Computed values

Within DFT-PBE, CsInS4Sn (space group P2_1/m) is found to have a theoretical density of 3.86 g cm⁻³ and an atomization energy per atom of 3.38 eV atom⁻¹. Experiment gives CsInS4Sn (β, cubic) a density of 3.85 g/cm³ (calculated from X-ray cell).